Computed values

* amorphous HfO2/amorphous SiO2 heterostructure, O atom (bonded to 1 Si at 1.62 Å and 2 Hf at 2.06 to 2.34 Å; 4.0 Å from the defect's centre; 0.9 Å into the amorphous HfO2 from the interface) at an O vacancy with added H (charge +1; 1.2 Å into the amorphous HfO2 from the interface) in a stack: PBEsol ΔSCF on HSE06 geometries (remark: atoms' shifts narrowly missed their lab check; one small model of the interface) O 1s binding energy shift with respect to the same atom without the defect 0.34 eV, O 1s initial-state shift referenced to the same atom without the defect 0.40 eV, contribution of final-state screening to the oxygen 1s XPS shift compared with the same atom without the defect -0.06 eV
* amorphous Al2O3 on β-Ga2O3(-201), O atom (bonded to 1 H at 1.03 Å and 3 Ga at 1.92 to 2.17 Å; bonded to the added H; 5.6 Å into the β-Ga2O3 from the interface) at an O vacancy with added 2 H (charge +4; 2.5 Å into the β-Ga2O3 from the interface) in a stack: DFT-HSE06 (remark: one small model of the interface; the glass has partly ordered; includes a wider rearrangement of the stack; atoms move off their sites; the passivant doesn't stay bonded at the defect) ground-state intrinsic atomic orbital charge q_IAO of O -0.66 e
* bare TiN(100), surface Ti atom (bonded to 5 N, and to Cl and Ti of the adsorbate; level with the adsorbate-free surface's top heavy atom) beside the adsorbed product of the step TiCl4 → TiCl3* + Cl*, coverage 0.86 per nm²: RPBE ΔSCF on r2SCAN+rVV10 geometries (remark: its lab check passed, but had no case like this; not fully relaxed in its magnetic state; the product may have lower forms) Ti 2p3/2 binding energy shift relative to the substrate peak -0.08 eV
* magnesium monoxide, Ti-on-Mg substitution adjacent to a vacancy on the Mg sublattice (Ti_Mg–V_Mg), charge -2, spin 1, about C2v symmetry, nucleus: O with 6 Mg at 2.07 to 2.18 Å, 4.7 Å from the atom with the most spin, mean of 4 alike: DFT-HSE06 isotropic ¹⁷O hyperfine constant A_iso -0.32 MHz, ¹⁷O anisotropic hfi parameter (A∥ − a)/2 -0.12 MHz, ¹⁷O quadrupolar coupling constant CQ 0.26 MHz, asymmetry parameter of the electric-field-gradient (EFG) tensor 0.70, ∫(ρ↑ − ρ↓) dV over the atom's Voronoi cell 0.001 electrons
* a shorted capacitor of wurtzite AlN (0001) between Ni-ended NiSi2(001) electrodes, 8 cation planes thick, fluorite-type NiSi2 strained to fit the film, abrupt single-domain model, polarized from bottom to top, with one N vacancy in the outermost layer at the bottom interface, one per 75 Å², neutral cell: r2SCAN+rVV10 (remark: not checked against measurements; an electrode reconstructed) ΔE_vac (ref. N2, 0 K, uncorrected) 3.26 eV, Bader electron transfer from the defect to the bottom electrode atoms 1.56, defect-to-top-electrode electron transfer (Bader, electrode atoms only) -0.01
* clean wz-ZnO(10-10) surface, ordered monolayer of the phosphonic acid C12H11O3P (R-PO(OH)2 → RPO3H* + H*, R = biphenyl-4-yl, H* on a surface anion), 2.98 × 10¹⁴ molecules/cm², 1 per cell: rev-vdW-DF2 avg. no. of bonds to substrate 2 per molecule, mean d(O_mol–Zn_surf) 1.96 angstrom
* Si on Ru's site in amorphous Ru80P20, mean over sites: PBEsol on r2SCAN geometries (remark: the same calculation in r2SCAN missed its lab check; a learned potential made the glass; sites were chosen for an easy hop of the host's atom) excess activation energy of vacancy-mediated hopping over Ru's own (hop barrier difference less vacancy binding) -0.53 eV
* hexagonal lanthanum sesquioxide, Zn-on-La substitution (Zn_La), charge +2, spin 3/2, about C3v symmetry, nucleus: O with 5 La at 2.69 to 2.77 Å and 3 O at 2.95 to 3.08 Å, with the most spin, mean of 3 alike: DFT-HSE06 (remark: a lower, rearranged state exists; the ground state is unsure) ¹⁷O A-tensor eigenvalue of smallest magnitude 28.5 MHz, intermediate-magnitude principal value of the ¹⁷O hyperfine tensor 28.7 MHz, largest-magnitude principal value of the ¹⁷O hyperfine tensor -96.9 MHz, A_iso^core(¹⁷O) 36.0 MHz
* Si(100)(2×1) with 0.5 ML NH2 and 0.5 ML H paired on each dimer, with NH2 confined to one side of the row, C atom (bonded to 3 H and N; one of 8 alike) of intact adsorbed Zr(NMe2)4, areal coverage of 0.85 per square nanometer: HSE06 ΔSCF on r2SCAN+rVV10 geometries (remark: not checked against measurements) core-electron binding-energy shift, C 1s, relative to C bonded to 3 H and N in Zr(NMe2)4 gas, averaged over 8 such sites -1.21 eV
* amorphous 2:3:1 indium-gallium-zinc oxide, O atom (bonded to 1 In, 1 Ga and 1 Zn at 1.82 to 2.08 Å), melt-quench model no. 3, without defects: HSE06 on r2SCAN geometries (remark: such values missed their lab check; a learned potential made the glass) electric quadrupole coupling constant C_Q of the O-17 nucleus 4.65 MHz
* gas-phase reaction WO2Cl2 + CH3CH(CH3)OH → WO2(CH3CH(CH3)O)Cl + HCl: ωB97X-D3(BJ) ΔSr(T = 298 K, P = 1 bar) -26.8 J/(mol K), reaction zero-point energy change ΔE_ZPE -10.3 kJ mol⁻¹
* β-Si3N4(0001) surface terminated with 6.0 NH2 and 6.0 NH per nm², band of the wag of NH2 bonded to Hf and Si (mixed with the Si-N stretch of NH2 bonded to Hf and Si; the 4th highest in wavenumber of 4 such; one mode per cell) at the reacting site after the step N-H* + HfI4 → N-HfI3* + HI, cell area 1.5 nm²: DFT-PBEsol (remark: not checked against measurements; the product may have lower forms; less sure, as it couples to atoms that were held; rough, from few k-points) IR band intensity per simulation cell (sum over both field directions parallel to the surface) 66 km/mol
* perovskite CaTiO3 supercell of 8 formula units with 2 Ti replaced by Er and 1 O removed, zero-stress geometry in P1, lowest-energy atomic arrangement found, axes chosen so that apc ≤ bpc ≤ cpc: DFT (LDA) (remark: the same calculation in PBEsol on the r2SCAN+rVV10 structure missed its lab check) optical dielectric constant along the a axis 5.11, ε^∞_bb 5.14, optical dielectric constant along the c axis 4.86
* the reaction Rh(acac)(cod)* → Rh(cyclo[CH2CH2CHCHCH2CHCHCH])(acac)* + H* on Rh(211) precovered with 1.1 acac per nm², 1.78 nm² cell, acac: acetylacetonate, cod: 1,5-cyclooctadiene: harmonic transition-state theory on r2SCAN+rVV10//rev-vdW-DF2 (remark: the same calculation in rev-vdW-DF2 missed its lab check on clean surfaces' barriers; the slab's lower magnetic state isn't used; may be too fast, as any rise to the separated fragments isn't counted) log10 k_fwd (s⁻¹) at 200 °C 9.3, log10 k_fwd (s⁻¹) at 300 °C 9.9, log10 k_fwd (s⁻¹) at 400 °C 10.4, log10 of the reactive uptake coefficient at 300 °C, excluding site blocking by the layer 0.0
* N3≡Si• + SH near the polar-face Si3N4/GaN interface, N-face (000-1) GaN/a-Si3N4 interface 2, 5.1 Å into the Si3N4: DFT-r2SCAN (remark: one site in one model; the site was built around H, so may be tight; a lower structure may be missing; the passivant also bonds to other atoms; its rebonding leaves an atom further out short of a bond; its depth differs with its charge; not checked against measurements) energy released on binding a free SH radical, EF at the VBM of GaN 3.94 eV, energy released on binding a free SH radical, Fermi level at the middle of the GaN band gap 2.55 eV
* amorphous 3:1:1 indium-gallium-zinc oxide, O atom (bonded to 3 In and 1 Zn; 3.06 Å from the defect) at an O vacancy holding two H (charge 0; as two H on metals; the missing O was bonded to 2 In and 1 Ga; nearest metals In at 1.8 Å, Ga at 2.0 Å, In at 2.9 Å, Zn at 3.1 Å and In at 3.3 Å): LAK on r2SCAN geometries (remark: such values missed their lab check; a learned potential made the glass; includes a lasting rearrangement of the glass) electric quadrupole coupling constant C_Q of the O-17 nucleus 2.18 MHz
* SiH3Cl* → SiH2Cl* + H* on F-precovered, Si-terminated Mo3Si(110) (17.7 F/nm²), surface cell area 1.35 nm²: harmonic transition-state theory on rev-vdW-DF2 (remark: this method missed its lab check on clean surfaces' barriers; the surface itself rearranges; the layer rearranges into a higher form than its reference, and a lower one may exist) log10 k_fwd (s⁻¹) at 200 °C -21.3, log10 k_fwd (s⁻¹) at 300 °C -15.7, log10 k_fwd (s⁻¹) at 400 °C -11.7, 300 °C reverse rate constant per site at unit coverages, log10(k/s⁻¹) 1.4, log10 of the reactive uptake coefficient at 300 °C, excluding site blocking by the layer -28.6
* amorphous Ga-Zn mixed oxide with a molar Ga-to-Zn ratio of 1:5, O atom (bonded to 2 Ga and 1 Zn; to 2 Ga and 2 Zn without the defect; 2.91 Å from the defect) at an O vacancy holding two H (charge +2; as one H on metal and a hydroxyl; the missing O was bonded to 2 Ga and 1 Zn; nearest metals Ga at 1.7 Å, Zn at 2.0 Å, Ga at 2.9 Å, Zn at 3.0 Å and Ga at 3.3 Å): DFT-r2SCAN (remark: such values missed their lab check; a learned potential made the glass; the sign means little, as η is near 1) electric quadrupole coupling constant C_Q of the O-17 nucleus 4.27 MHz, EFG tensor asymmetry 0.94
* N on O's site near the interface of amorphous SiO2 on amorphous InGaZnO4 (model 2), 3.5 Å into the amorphous InGaZnO4 from interface 2: TASK (remark: one site in one model; a metastable level in HSE06; the glass itself may hold the carrier; includes a wider rearrangement of the stack; an unsure charge correction; its depth differs with its charge; the same calculation in HSE06 missed its lab check) trap energy ET − EV for the +5/+4 transition, with respect to the a-InGaZnO4 valence band 0.55 eV
* zincblende zinc monosulfide, vacancy-mediated Si diffusion on the Zn sublattice, path: the lowest for long-range travel, charge 0: DFT-r2SCAN (remark: not checked against measurements) diffusion barrier at -1.5% volume change under isotropic (hydrostatic) strain 2.202 eV, diffusion barrier at +1.5% volume change under isotropic (hydrostatic) strain 2.308 eV, Em at -2% biaxial (001) in-plane strain, most favourable orientation 1.991 eV, Em at +2% biaxial (001) in-plane strain, most favourable orientation 2.183 eV, migration energy at -1% strain under uniaxial stress along [110], most favorable orientation 2.178 eV, migration energy at +1% strain under uniaxial stress along [110], most favorable orientation 2.242 eV
* wurtzite AlN in P63mc, B on Al's site next to Hf on Al's site, in its lowest form at each charge: DFT-r2SCAN (remark: the spin is unsure; not checked against measurements) transition level ε(0/1-) measured from the VBM 4.45 eV, pressure coefficient of the (0/-1) charge transition level with respect to the valence band edge 43 meV/GPa, pressure coefficient of the (0/-1) transition level relative to the conduction band, as depth below the CBM -1 meV/GPa
* CCCHCHCC(ads) on Ir(100): optB88-vdW//rev-vdW-DF2 (remark: the same calculation in rev-vdW-DF2 missed its lab check) E_f (vs. CH4(g), H2(g)) 6.08 eV
* gaseous FeO, name: iron monoxide: r2SCAN-D4//ωB97X-D3(BJ) adiabatic electron affinity Eea 1.38 eV
* dimerized Ge(100)-(2×1) with one terminal Ge-Br bond per dimer atom, etch step (*Ge)2GeBr2 + HBr(g) → (*Ge)GeBr3 + *GeH (HBr breaking the Ge-Ge back bond; once the site has reacted with 1 HBr), 1.28 nm² surface cell: RPBE//r2SCAN+rVV10 (remark: not checked against measurements; includes the strain of a crowded layer) E_ads of the reactant (negative if bound) 0.06 eV, reaction energy from separated reactants to product 0.71 eV
* monoclinic gallium sesquioxide, C-on-O substitution adjacent to a Fe-on-Ga substitution (C_O–Fe_Ga), charge +3, spin 2, on the Ga site with 6 O at a mean 2.00 Å and the O site with 3 Ga at a mean 1.87 Å, about Cs symmetry, nucleus: Ga with 4 O at 1.79 to 1.92 Å, 2.8 Å from the atom with the most spin, mean of 2 alike: DFT-HSE06 ⁶⁹Ga quadrupolar coupling constant CQ 35.7 MHz, asymmetry parameter of the electric-field-gradient (EFG) tensor 0.66, ∫(ρ↑ − ρ↓) dV over the atom's Voronoi cell 0.000 electrons, p-projected spin magnetization within the atom's PAW sphere -0.002 electrons, d contribution to the site's PAW-sphere spin magnetisation 0.001 electrons
* first intermediate in the aqueous cleavage of the Si-O bond of SiF-O at a corner of the prism Si6O9, on the edge between its two triangles, whose other corners bear H (a cluster model of SiO2) by HF, 3 further explicit waters, etchant at 1 mol/L, associative path; at this point: adduct: ωB97M-V/SMD//B3LYP-D4 WBI of the Si–O bond to the leaving group 0.65, IAO-derived charge of the silicon center 1.96 e, IAO-derived partial atomic charge on the O being displaced -1.01 e
* 4H-carborundum, As-on-Si substitution adjacent to a Cl-on-C substitution (As_Si–Cl_C), 4H polytype, charge +1, spin 1/2, on the hexagonal site of C and the hexagonal site of Si, about Cs symmetry, nucleus: As with 3 C at 1.91 Å and 3 Si at 2.51 Å, part of the defect, 4.23 Å from the atom with the most spin: r2SCAN on HSE06 geometries (remark: rough, as it's sensitive to the k-mesh; the isotropic part lacks core polarization; in a test radical the isotropic part was over 25% off the all-electron value) Fermi contact hyperfine constant of ⁷⁵As 9.18 MHz, ⁷⁵As anisotropic hyperfine constant b (A∥ = a + 2b) 0.10 MHz
* interstitial H near the interface of SiO2 on the polar faces of Al0.25Ga0.75N, 2.4 Å into the amorphous SiO2 from interface 1, the metal face, (0001), of Al0.25Ga0.75N against SiO2, bonded to 1 O at charge +1, bonded to 1 Al + 1 Si at charge -1: DFT-HSE06 (remark: one site in one model; its depth differs with its charge) total spin magnetic moment (q = -1) 0.00 Bohr magnetons, nearest-neighbour distance of the H atom (H–Si), q = -1 1.645 angstrom, atomic charge of H in the intrinsic atomic orbital basis, charge state -1 -0.24 e
* the reaction Ru(C2H5)Cp(CO)2* → Ru(cyclo[CCHCHCHCH])(C2H5)(CO)2* + H* on Ru(10-15) precovered with 8.9 CO per nm², 1.69 nm² cell: optB88-vdW//rev-vdW-DF2 (remark: the same calculation in rev-vdW-DF2 missed its lab check on clean surfaces' barriers; the barrier may be far too high, as the path may not begin at the reactant's lowest pose; any barrier to entering the layer is left out) transition-state energy referenced to the vapour-phase reactant -0.94 eV
* fourth transition state in the aqueous cleavage of the Si-N bond of Si(NHSiH3)F2-NHSiH3 (a cluster model of silicon nitride) by HF2⁻ with NH4⁺, 3 further explicit waters, etchant at 1 mol/L, its parts already together, associative path; at this point: Si-N breaks: B3LYP-D4/C-PCM length of the Si–N bond to the leaving group 2.870 angstrom, imaginary-mode frequency νi (magnitude) 66 cm-1
* amorphous In-Ga mixed oxide with a molar In-to-Ga ratio of 3:1, O atom (bonded to 3 In and 1 Ga at 1.96 to 2.44 Å), melt-quench model no. 7, without defects: DFT-r2SCAN (remark: such values missed their lab check; a learned potential made the glass) electric quadrupole coupling constant C_Q of the O-17 nucleus -3.21 MHz, EFG tensor asymmetry 0.06
* a single W adatom at a close-packed step of Nb(110): RPBE (remark: the same calculation in r2SCAN+rVV10 missed its lab check on barriers; the adatom is metastable, as it's lower once it enters or rearranges the surface; the slab's magnetism may be an artefact) terrace migration energy for hopping, upper terrace 0.454 eV, edge-diffusion activation barrier at the lower step edge (hop mechanism) 0.490 eV, interlayer hopping barrier Ea, upper step edge → lower terrace 1.851 eV, ΔEES for the hopping mechanism, ETS(descent) − ETS(terrace) 1.206 eV, downhill exchange barrier at the step, from the upper edge 0.175 eV, Ehrlich–Schwöbel barrier via atomic exchange (saddle-point energy at the step minus that on the terrace) -0.469 eV